Computed values

formula  space group  method  result
NbPt₂Zn  P4/mmm, #123  r²SCAN  mean interband ε2 from 800 to 2500 nm 35
Sr₃Au₂Sb₂  C2/m, #12  r2SCAN+rVV10  states at the Fermi level 0.43 per eV per atom
Y5SbP4  R-3m  r²SCAN  bulk modulus 84 GPa
Sc₅ZrPt₆  Immm, #71  r²SCAN  plasma frequency 5.97 eV; rms Fermi velocity 6.14 ×10⁵ m/s; resistivity times mean free path 9.10 ×10⁻¹⁶ Ω m²; lowest plasma frequency 5.52 eV; highest plasma frequency 6.30 eV; resistivity times mean free path along best axis 8.20 ×10⁻¹⁶ Ω m²
Th3P4-type Nd₃Te₄  -  r2SCAN+rVV10  reflectance (450 nm) 39 %; reflectance (550 nm) 37 %; reflectance (633 nm) 30 %; reflectance (650 nm) 29 %
Na₃TlCl₆  C2, #5  r2SCAN+rVV10  mean Bader charge (Na) 0.88 e; mean Bader charge (Tl) 1.39 e; mean Bader charge (Cl) -0.67 e
AgPdMoO5  C2/c  r²SCAN  electrons per atom (filled shells, O 2p) 4.8; band centre from the Fermi level (filled shells, O 2p) -3.81 eV
Li₄CuWO₆  C2, #5  r²SCAN  electron density of states mass 12 m_e; effective density of conduction states at 300 K 1.1e+21 per cm³; distance to the next conduction band of its spin 1.13 eV; hole mass 18 m_e; hole density of states mass 16 m_e; effective density of valence states at 300 K 1.7e+21 per cm³
SrHf₄Se₈  R-3m, #166  r2SCAN+rVV10  permittivity at 633 nm (ε1) 8.3; permittivity at 633 nm (ε2) 0.35
Cs₂CeP₂S₇  C2, #5  r2SCAN+rVV10  site moments (Ce) 0.99 μB
K₃MnO₃  P2₁/c, #14  r2SCAN+U shifted to the HSE06 gap  refractive index at long wavelengths 1.75; electronic permittivity 3.06; refractive index at 589 nm 1.80; birefringence at long wavelengths 0.144; birefringence at 589 nm 0.175; Abbe number 18
PbMgFe₂O₆  R3, #146  r2SCAN+U  mean electron mass 0.43 electron masses
ordered MgTa₀.₇₅Nb₀.₂₅N₂  R-3m, #166  r²SCAN  states at Fermi level with spin-orbit coupling 0.28 per eV per atom; cohesive energy with spin-orbit coupling 5.89 eV/atom
Mn₁₇S₁₈  R-3m, #166  r²SCAN  volume 17 Å³ per atom
Sr2ZnIrO6  I4/m  r²SCAN  electron density of states mass 2.6 m_e; effective density of conduction states at 300 K 1.1e+20 per cm³; distance to the next conduction band of its spin 0.15 eV; hole mass 2.1 m_e; hole density of states mass 1.9 m_e; effective density of valence states at 300 K 6.5e+19 per cm³
Dy₃Cu₄Sn₄  Immm, #71  r²SCAN  plasma frequency 3.18 eV; rms Fermi velocity 6.49 ×10⁵ m/s; resistivity times mean free path 33.4 ×10⁻¹⁶ Ω m²; lowest plasma frequency 2.51 eV; highest plasma frequency 3.85 eV; resistivity times mean free path along best axis 24.0 ×10⁻¹⁶ Ω m²